Calculations on the reaction [C6H4N3]* + MoCl5 → Cl* + [C6H4N3]MoCl4 at a full inhibitor layer of benzotriazole (bound by benzotriazole + NH2* → C6H4N3* + NH3; 3.4 per nm²), less one molecule per cell, on amorphous Si3N4 with 4.3 NH2 and 4.3 NH per nm² (1.16 nm² cell, gas at 10 Pa) with transition-state theory on HSE06-D3(BJ)//r2SCAN+rVV10 (remark: not checked against measurements; its edge-sharing tetrahedra may be unusually reactive; one patch of a glass that a learned potential made; the slab has a lower form; with estimated vibrations) yield a log10 of the surface reaction rate constant relative to the adsorbed state, k in s⁻¹, T = 400 °C of 4.0.

With transition-state theory on rev-vdW-DF2//r2SCAN+rVV10, we obtain for the reaction [C2H3O2]* + Ti(NMe2)4 → NMe2* + [C2H3O2]Ti(NMe2)3 (Ti(NMe2)4 = tetrakis(dimethylamido)titanium) at a full inhibitor layer of acetic acid (bound by AcOH + OH* → C2H3O2* + H2O; 3.4 per nm²), less one molecule per cell, on amorphous SiO₂ surface bearing 4.1 OH groups per nm² (at a gas pressure of 10 Pa, in a 1.45 nm² simulation cell) (remark: not checked against measurements; an unconfirmed saddle; one patch of a glass that a learned potential made; the slab has a lower form; with estimated vibrations) a log10 of the surface reaction rate constant relative to the adsorbed state, k in s⁻¹, T = 250 °C of 0.7.

With transition-state theory on HSE06-D3(BJ)//r2SCAN+rVV10, we obtain for the reaction Ge-H* + Ge2H6 → Ge-GeH3* + GeH4 on Si0.5Ge0.5(100)-(2×1), with one H on each dimer atom (1.22 nm² cell, gas at 10 Pa) (remark: r2SCAN+rVV10 missed its lab check on sticking probabilities; one random arrangement of the alloy; with estimated vibrations) a log10 of the surface reaction rate constant relative to the adsorbed state, k in s⁻¹, T = 250 °C of -9.5.

With transition-state theory on ωB97M-V//r2SCAN+rVV10, we obtain for the reaction Hf(NMe2)4 → Hf(NMe2)3* + NMe2* (Hf(NMe2)4 = tetrakis(dimethylamido)hafnium) on amorphous HfO2 with 6.7 OH per nm² (1.19 nm² cell, gas at 10 Pa) (remark: r2SCAN+rVV10 missed its lab check on sticking probabilities; includes a rearrangement of the surface; one patch of a glass that a learned potential made; with estimated vibrations) a log10 of the surface reaction rate constant relative to the adsorbed state, k in s⁻¹, T = 250 °C of 11.3.

Calculations on the reaction SiH3(nBu) → C4H11Si* + H* (by C-H scission; SiH3(nBu) = butylsilane) on W(110) (clean surface) (at a gas pressure of 10 Pa, in a 1.13 nm² simulation cell) with transition-state theory on rev-vdW-DF2//r2SCAN+rVV10 (remark: this method missed its lab check on sticking probabilities; a lower path may exist; with estimated vibrations) yield a log10 of the surface reaction rate constant relative to the adsorbed state, k in s⁻¹, T = 250 °C of 5.9.

With transition-state theory on HSE06-D3(BJ)//r2SCAN+rVV10, we obtain for the reaction O-H* + Mo(NtBu)2(NMe2)2 → O-Mo(NtBu)(NHtBu)(NMe2)2* (Mo(NtBu)2(NMe2)2 = bis(tert-butylimido)bis(dimethylamido)molybdenum) on amorphous Al₂O₃ surface bearing 7.2 OH groups per nm² (at a gas pressure of 10 Pa, in a 2.22 nm² simulation cell) (remark: r2SCAN+rVV10 missed its lab check on sticking probabilities; a lower path may exist; a proton moves first, over the path's highest saddle; includes a surface proton's move; one patch of a glass that a learned potential made; the slab has a lower form) a log10 of the surface reaction rate constant relative to the adsorbed state, k in s⁻¹, T = 250 °C of 12.8.

Calculations on the reaction [C6H5N]H* + Ta(NtBu)(NMe2)3 → [C6H5N]Ta(NtBu)(NMe2)2* + HNMe2 (Ta(NtBu)(NMe2)3 = (tert-butylimido)tris(dimethylamido)tantalum) at a full inhibitor layer of aniline (bound by aniline → C6H6N* + ½ H2; 1.9 per nm²) on bare Ru(0001) (1.57 nm² cell, gas at 10 Pa) with transition-state theory on optB88-vdW//r2SCAN+rVV10 (remark: not checked against measurements; with estimated vibrations) yield a log10 of the surface reaction rate constant relative to the adsorbed state, k in s⁻¹, T = 250 °C of 2.6.